Computed values

We ran r²SCAN+rVV10 on the ligand transfer F* + Si(CH3)4 → CH3* + SiF(CH3)3, which hands CH3 to a top Ga atom (originally bonded to 5 F) on a-GaF3 (1.39 nm² cell) (remark: one site of one small amorphous model; the product has a lower form) and found that its zero-point contribution to the reaction energy with reactants and products both at infinite separation is 0.01 eV. We ran r²SCAN+rVV10 on the etch step XeF2(g) → 2 F (each on 1 Ga) + Xe (near the surface, with no covalent bond to it) (XeF2 breaking its Xe-F bond) on bare GaSb(110) (1.58 nm² cell) and found that its ZPE correction to ΔE_rxn (product relative to separated reactants) is 0.01 eV.